Computed values

Calculations on Na2CdCl4 (Cmmm) (on the lattice of Na2MgCl4) with PBEsol (remark: without LO-TO splitting) yield a maximum zone-center phonon frequency (no LO-TO splitting) of 222 cm⁻¹. With DD-r2SCANH, we obtain for K2BeGeTe4 (I-4) a computed bandgap energy of 1.87 eV. Calculations on BaMgAu2Ga (I-4m2) with PBEsol yield a frequency of the lowest Γ-point optical mode (negative values denote imaginary frequencies) of 58.91 cm⁻¹, a phonon-limited basal-plane resistivity at 300 K of 20.90 uOhm cm, a ρc (phonon-limited, 300 K) of 44.25 uOhm cm, an electron-phonon interaction constant lambda of 0.470 and an electron mean free path at 300 K of 6.089 nm. Calculations on ordered Sr0.5Ca0.5IrFeSn2 (C222) with r2SCAN (remark: not the ground state) yield a volume of 22.2 Å³ per atom.